Simulation summary

* Ag4PtCu3 intermetallic (C2/m): r²SCAN density ρ 11.31 g/cc, average nearest-neighbor distance 2.731 Å, cell parameter a 9.379 Å, cell length b 5.597 Å, c lattice constant 5.544 Å, lattice parameter β (conventional cell) 124.4 °